First-principles data

crystal; space group; case; theory; remark; result
low quartz (SiO2); -; antimony-for-silicon substitution, net magnetization 1 μB (q = 0), 0 μB (q = -1), metastable geometry for q = 0; r2SCAN; such values missed their lab check; "emission width at 0 K (electron capture at charge 0) 0.60 eV; emission width at 0 K (hole capture at charge -1) 0.58 eV"
SeO2⁺ formation from gas-phase SeO2F (e⁻ + SeO2F → SeO2⁺ + F + 2e⁻); -; -; ωB97M-V//ωB97X-D3(BJ); not checked against measurements; thermochemical threshold energy at 0 K 13.38 eV
oxygen vacancy in a TaN(001)/a-HfO2/TaN(001) electrode stack; -; interface 2, 1.9 Å from the electrode's outermost plane, site bonded to 2 Hf and 1 Ta, 8.0×10¹³ /cm²; HSE06; "one site in one model; the defect moves or rebonds away from this site; includes a wider rearrangement of the stack; not checked against measurements"; "formation energy at the electrode's Fermi level (against O2 molecules) 5.35 eV; scavenging energy to move this site's O into the electrode (negative if favourable) (between the electrode's inner atoms) 4.82 eV; scavenging energy to move this site's O into the electrode (negative if favourable) (in a vacancy of N that the electrode already has) 3.82 eV; energy to move this site's O to the nearer interface (negative if favourable) 1.21 eV"
RhBe; Pm-3m, #221; relaxed using the r2SCAN functional; r2SCAN+SOC + Boltzmann transport with a constant mean free path; not checked against measurements; "transverse orbital magnetoresistance Δρ/ρ (averaged over three axes, with field times mean free path at 100 T nm) 0.21 %; transverse orbital magnetoresistance Δρ/ρ (averaged over three axes, with field times mean free path at 1000 T nm) 11 %; longitudinal orbital magnetoresistance Δρ/ρ (averaged over three axes, with field times mean free path at 100 T nm) 0.036 %; longitudinal orbital magnetoresistance Δρ/ρ (averaged over three axes, with field times mean free path at 1000 T nm) 1.5 %"
wurtzite AlN with La on 25% of the cation sites, with the dopants filling whole columns along c; -; stress-free, Al36La12N48 cell, lowest unconstrained path found for polarization reversal in 48 formula units; r2SCAN+rVV10; not checked against measurements; switching barrier 65.1 meV per formula unit
the aqueous cleavage of the Si-O bond of Si(OSiH3)2(OCH3)-OSiH3 (a cluster model of SiO2) by F⁻; -; 3 further explicit waters, etchant at 1 mol/L, associative path; ωB97M-V/C-PCM//B3LYP-D4; this method missed its lab check; "Gibbs energy of the reactant complex relative to the separated reactants (25 °C) 42.1 kJ/mol; Gibbs energy of the intermediate relative to the separated reactants (adduct, 25 °C) 21.8 kJ/mol; Gibbs energy of the second transition state relative to the separated reactants (Si-O breaks, 25 °C) 81.2 kJ/mol; Gibbs energy of the product complex relative to the separated reactants (25 °C) 25.8 kJ/mol"
Ta4N5; I4/m, #87; silver diffusing interstitially; PBEsol on r2SCAN geometries; "not checked against measurements; a lower path may be missing"; "migration barrier (along [001]) 4.45 eV; upper bound on the migration barrier (in all three dimensions) 4.84 eV; solution energy at the highest saddle (against bulk Ag) 8.82 eV"
Se adatom on free-standing monolayer GaSe; -; -; r2SCAN+rVV10; such values missed their lab check; "transition level above valence band (+2/+1) -0.70 eV; transition level below conduction band (+2/+1) 3.29 eV; transition level relative to the vacuum level (+2/+1) -6.78 eV"